DFT results

HSE06 on r2SCAN geometries predicts that an O atom (bonded to 1 Ga and 2 Zn at 1.86 to 2.02 Å) in amorphous oxide with a metal composition of In:Ga:Zn = 2:2:1 (quenched structure 8, no defects) (remark: such values missed their lab check; a learned potential made the glass) has a nuclear quadrupole coupling constant C_Q of ¹⁷O of -2.75 MHz.

PBE0-D3(BJ)//ωB97X-D3(BJ) gives gaseous Rh(dmae) (name: (2-dimethylaminoethoxo)rhodium) (remark: a ground state's spin is unsure) a singlet-to-triplet electronic energy change of 0.00 eV.

hybrid DFT (HSE06) gives substitutional N at the O site in amorphous InGaZnO₄ quenched at 270 K/ps (fourfold O site in the pristine host, with Ga at 1.84 Å, Zn at 2.05 and 2.18 Å, and In at 2.14 Å) (remark: a learned potential made the glass; not checked against measurements, and a related check on crystals missed; the RPA puts such levels lower in energy; one site in one model) a (+/-) thermodynamic transition level below the conduction band edge of 1.25 eV.

PBE0-D3(BJ) on r2SCAN+rVV10 geometries predicts that one Ar atom in organosilicate glass (SiCOH) with one methyl group to each Si (modelled as Si22C22O33H66) (remark: not checked against measurements; the glass is a bond-switching model; in some cells the top is approximate, as no saddle converged, or the gas only turns or shifts at the saddle, or one of the path's saddles is unconfirmed, so the barrier may be too low) has a median permeation activation energy E_P (5 cells, maximum along the most favorable pathway through the glass, measured from the free gas) of 0.31 eV and a median percolation barrier for diffusion through 5 glass cells, each measured from its deepest site of 0.47 eV.

r2SCAN+rVV10 gives MoF6 adsorbed on bare W(110) surface (simulation cell cross-section 1.13 nm²) a d(F_ads–W_surf), shortest of 2.05 Å, a d(Mo_ads–W_surf), shortest of 3.19 Å, a largest relative Mo–F bond length change (elongation) in the adsorbed molecule of 15 % and a Bader net charge of the adsorbate of -1.70 e.

HSE06 (partly with r2SCAN force constants) + T-matrix predicts that a Mn atom occupying a C lattice site in 3C-carborundum (q = +1, 2 unpaired spins, Mn relaxed into an interstitial-vacancy-like geometry) (remark: not checked against measurements; the defect's scattering is probably a little low; a weak resonance can come from the cell's size; leaves out scattering by the defect's spin or reorientation; from a small supercell, whose images affect the defect strongly) has a ν_res for phonon scattering of 4.4 THz.

DFT (r2SCAN) predicts that C on O's site next to Nb on Hf's site in monoclinic HfO2 (P21/c) (charge -1, at a 4-fold site of O, C1 symmetry, atom: the defect's C, with 1 Nb, 3 Hf and 4 O as neighbours) has a largest principal self-force constant with all other atoms frozen of 32.5 eV/Å², an on-site force constant along the intermediate principal axis (all other atoms fixed) of 16.8 eV/Å² and a lowest eigenvalue of the single-atom Hessian (all other atoms frozen) of 14.6 eV/Å².

TASK gives O vacancy near the amorphous HfO₂/amorphous In₃GaZn₂O₈ interface (at a depth of 1.7 Å in amorphous In₃GaZn₂O₈ from interface 1, with 1 Ga, 2 In and 1 Zn nearest neighbors) (remark: one site in one model; a metastable level in HSE06; the glass itself may hold the carrier; the same calculation in HSE06 missed its lab check) a (+1/0) charge transition level above the a-In₃GaZn₂O₈ VBM of 0.60 eV.

HSE06 on r2SCAN geometries predicts that an O atom (bonded to 2 In and 1 Ga; 3.12 Å from the defect) at an O vacancy (charge 0; the missing O was bonded to 3 In and 1 Ga; nearest metals In at 1.8 Å, Ga at 1.9 Å, In at 2.6 Å, In at 3.4 Å and In at 3.6 Å) in amorphous oxide with a metal composition of In:Ga:Zn = 2:1:1 (remark: such values missed their lab check; a learned potential made the glass) has a nuclear quadrupole coupling constant C_Q of ¹⁷O of 4.78 MHz.

RPBE ΔSCF on r2SCAN+rVV10 geometries gives a C atom (in C7H10Pt; bonded to H and 2 C, and to 2 Co of the surface) of reacted Pt(MeCp)Me3 (split into C7H10Pt (on Co) and 2 × CH3 (on Co)) on pristine Co(0001) (adsorbed at an areal density of 1.19/nm²) (remark: not checked against measurements; other products may be lower) a core-level C 1s binding-energy shift (relative to C bonded to H, 2 C and Pt in gaseous Pt(MeCp)Me3, 1.41, 1.43 and 2.33 Å from its heavy neighbours, after adding the adsorbate-free surface's work function) of -1.14 eV.

DFT (r2SCAN) gives the recoil ejection of SiCl from the surface of Si(111) with an on-top H monolayer (one per top Si) in which Cl replaces H at an areal density of 2.6 nm⁻² (SiCl with 3 Si-Si bonds to the surface given a translational kick straight out along the normal, its Si starting 2.08 Å under the highest atom, in a 1.15 nm² cell at 0 K) a mean length of its Si-Si bonds to the surface (before the kick) of 2.35 Å, a Si-Cl bond length within the group (before the kick) of 2.08 Å and a total Bader charge of the group before recoil of -0.30 e.

DFT (r2SCAN) predicts that an O atom (bonded to 4 In; 3.62 Å from the defect) at an O vacancy (charge +2; the missing O was bonded to 2 In and 2 Zn; nearest metals Zn at 1.8 Å, In at 2.3 Å, Zn at 2.9 Å, In at 2.9 Å and Zn at 3.2 Å) in amorphous oxide with a metal composition of In:Ga:Zn = 2:1:2 (remark: not checked against measurements; a learned potential made the glass; without the cell's charged background, about 0.2 eV higher per unit of positive charge; with the core hole its sign may differ) has an initial-state O 1s core-level binding energy shift relative to the O average in the defect-free film of 0.28 eV and an initial-state O 1s core-level shift (CLS) from the same atom's binding energy in the pristine structure of -0.08 eV.

r2SCAN-D4/SMD//B3LYP-D4 with no outer waters and a literature proton hydration energy predicts that the single-electron reduction of the [Ti(OH)₃(H₂O)₃]⁺ cation to its neutral form in water (remark: the same calculation in ωB97M-V/SMD missed its lab check; the method's mean absolute error on like measurements is 0.26 V) has a standard reduction potential vs. SHE of -1.22 V.

LDA on r2SCAN+rVV10 geometries gives a shorted capacitor of polar (Pca21) Hf0.5Zr0.5O2 (001) between W(110) electrodes (8 cation planes thick, ordered alloy, bcc W strained to fit the film, abrupt single-domain model, polarization counted from cubic fluorite, with 1/2 O added and 1/2 H added for each outermost cation at its top interface, polarized toward the top interface) (remark: not checked against measurements) a shift in the top-electrode electron injection barrier, referenced to the stoichiometric interface of -0.21 eV.

ωB97M-V/SMD//B3LYP-D4 gives Ge–O bond cleavage in Ge(OH)₂F-OSiH₃ (a cluster model of SiGe oxide) by H₃PO₄ in aqueous solution (with 3 extra explicit water molecules and 1 M etchant, via an associative route) (remark: this method missed its lab check) a gas-phase electronic contribution to the activation free energy at 25 °C of -114.2 kJ mol⁻¹, an implicit solvation contribution to the free energy barrier at 25 °C of 88.3 kJ mol⁻¹, a ZPE part of the Gibbs barrier (25 °C) of 12.1 kJ mol⁻¹, a thermal enthalpy contribution to the Gibbs free energy of activation at 25 °C of -6.2 kJ mol⁻¹ and a −TΔS contribution to ΔG‡ at 25 °C of 69.5 kJ mol⁻¹.

r2SCAN with HSE06 band edges gives a Cr atom occupying an Al lattice site in magnesium aluminum oxide spinel (remark: a further charge may be stable; this method missed its lab check) a minimum stable charge state of -1 e.

a collision-limit estimate on r2SCAN-D4//PBE0-D3(BJ) gives the gas-phase reaction Ti(NMe2)3(hmds) → Ti(NMe2)3 + hmds (hmds: bis(trimethylsilyl)amido) (remark: not checked against measurements) a log10 k_∞ (s⁻¹), upper bound, 200 °C of -22.2, a log10 k_∞ (s⁻¹), upper bound, 300 °C of -14.5 and a log10 k_∞ (s⁻¹), upper bound, 400 °C of -9.2.

hybrid DFT (HSE06) gives the vacancy–O complex (V_N–O_N) in wurtzite aluminium nitride (No. 186) (charge -1, spin 1/2, about Cs symmetry, nucleus: N with 4 Al at 1.88 to 2.01 Å, 2.01 Å from the atom with the most spin, mean of 2 alike) a ¹⁴N A-tensor eigenvalue of smallest magnitude of 17.9 MHz, a ¹⁴N principal hyperfine coupling constant (middle by magnitude) of 18.0 MHz, a principal ¹⁴N hyperfine coupling constant of largest magnitude of 22.7 MHz and a core contribution to A_iso(¹⁴N) of -1.15 MHz.

DD-r2SCAN gives a Ru interstitial defect in α-aluminium oxide (total spin moment of 0 μB in the +2 charge state and 1 μB in the +1 charge state) (remark: such values missed their lab check) a Franck–Condon shift d_FC in charge state +2, from the geometry of charge state +1 of 1.80 eV, a HR factor, q = +2, starting at the q = +1 geometry of 23, an effective mode energy in charge state +2, one-dimensional +2/+1 configuration coordinate of 71 meV, a Franck–Condon shift d_FC in charge state +1, from the geometry of charge state +2 of 1.84 eV, a HR factor, q = +1, starting at the q = +2 geometry of 25 and an effective mode energy in charge state +1, one-dimensional +2/+1 configuration coordinate of 67 meV.

HSE06 on r2SCAN+rVV10 geometries predicts that a substrate-free ZrO₂ film 8 cation layers thick, cut parallel to the (011) plane of the monoclinic P21/c crystal (equilibrium in-plane lattice, per-area values based on the as-cut area, adsorbate-free) (remark: not checked against measurements; the k-mesh can miss a band edge) has an electron affinity E_vac − E_C (bulk E_C, avg. of both faces) of 1.89 eV.

harmonic transition-state theory on RPBE//rev-vdW-DF2 gives the reaction Al(Me-amd)(C2H5)2* → Al(C2H5)2* + Me-amd* on Al/Ni-terminated NiAl(110) (Me-amd: N,N'-dimethylacetamidinate) a log10 of the backward rate constant in site⁻¹ s⁻¹ at 300 °C and unit coverages of 5.3 and a base-10 logarithm of the reactive sticking coefficient at 300 °C of -16.1.

r2SCAN + a wind-force scattering model predicts that the jump of one host Si atom into a neighboring Si vacancy in zirconium disilicide (No. 63) (3.47 Å hop, Δr = (0, 0.2, -0.5) in fractional coordinates, Si 4c site (NN Si, 2.39 Å) → Si 4c site (NN Si, 2.60 Å)) (remark: this method missed its lab check; the scattering model may not suit this case; its sign is often wrong in transition metals) has an electromigration wind-force coefficient K, Z*_wind × ρ, with j parallel to the jump vector (negative = force in the direction of electron flow) of -28 μΩ cm, an electron-wind force coefficient K, Z_wind × ρ, b-axis current (minus sign means driven along the electron flow) of -4 μΩ cm and an electron-wind coefficient K = Z*_wind ρ for current along c (negative for a push along the electron flow) of -92 μΩ cm.

RPBE gives a single aluminum atom on the clean, distorted (100) face of cubic TaN (remark: the same calculation in r2SCAN+rVV10 missed its lab check on metal adatoms; a soft, vacancy-free slab, unlike the real crystal) an E_ad, free-atom reference (negative for exothermic adsorption) of -2.616 eV.

PBE0-D3(BJ)//ωB97X-D3(BJ) predicts that gaseous WF5(NHtBu) (name: (tert-butylamido)pentafluorotungsten) (remark: not checked against measurements) has a vertical ionisation energy (VIE) of 10.19 eV, a vertical electron affinity EA_v of 2.11 eV, an adiabatic electron affinity of 2.52 eV and a VDE of the anion of 3.03 eV.